{"compound": "Cs6OS2", "space_group": "P-3m1", "method": "DFT-PBEsol", "C33 [GPa]": 28.05, "C44 [GPa]": 4.63, "Poisson's ratio ν_H in the Hill approximation": 0.338, "polycrystalline longitudinal elastic wave velocity v_l [km/s]": 2.449, "aggregate shear-wave velocity V_S [km/s]": 1.213, "Debye temperature (elastic) [K]": 124.1}
{"compound": "Sr2Ir3Rh", "space_group": "R-3m", "method": "DFT-PBEsol", "C33 [GPa]": 232.3, "C44 [GPa]": 61.15, "ħω_p (directional average) [eV]": 3.587, "ab-plane unscreened plasma frequency [eV]": 3.777, "unscreened plasma frequency along c [eV]": 3.175, "direction-averaged ρλ [10⁻¹⁶ Ω m²]": 13.40}
{"compound": "Sr2CuO2Cl", "space_group": "R-3m", "method": "DFT-r2SCAN", "C33 [GPa]": 88.82, "C44 [GPa]": 17.78, "Poisson's ratio ν_H in the Hill approximation": 0.335, "polycrystalline longitudinal elastic wave velocity v_l [km/s]": 4.595, "aggregate shear-wave velocity V_S [km/s]": 2.288, "Debye temperature (elastic) [K]": 275.4}
{"compound": "YCuNiGe2", "space_group": "I-4m2", "method": "DFT-PBEsol", "C33 [GPa]": 194.6, "C44 [GPa]": 62.42, "ħω_p (directional average) [eV]": 5.379, "ab-plane unscreened plasma frequency [eV]": 4.716, "unscreened plasma frequency along c [eV]": 6.505, "direction-averaged ρλ [10⁻¹⁶ Ω m²]": 12.03}